Calculated properties

In the lab, GaP (F-43m) shows a smallest direct gap of 2.78 eV (298 K, at zone centre). zinc-blende GaP (space group #216) was studied in PBE0@PBE, where its theoretical lowest direct band-gap energy E_dir equals 3.704 eV.

the lithium aluminum titanium oxide LiAlTi2O6 (space group #25) (under 9 GPa) was studied in GGA-PBE, where its lattice parameter a equals 3.166 Å, its unit-cell edge length b equals 8.599 Å, its unit-cell edge length c equals 3.856 Å, its crystallographic density Dx equals 3.570 g/cc, its mean distance to the closest neighbouring atom equals 1.826 Å and its distance from titanium to the closest atom in its first coordination shell equals 1.745 Å.